Computed values

Al(CH3)2Cl(ads) → Al(CH3)Cl(ads) + CH3(ads) on RuAl(100) (Al termination, Al precoverage 14.9 nm⁻²), supercell area of 1.07 nm² | rev-vdW-DF2 (remark: this method missed its lab check on clean surfaces' barriers; the barrier may be too high, as the path starts above the reactants' lowest state; the layer is metastable; no saddle was found on the path) | energy of the proposed path's top above the adsorbed reactant 0.31 eV | energy of the proposed path's top relative to the gas-phase reactant -0.89 eV | energy of the proposed path's top less that on the clean surface, both relative to the gas 0.01 eV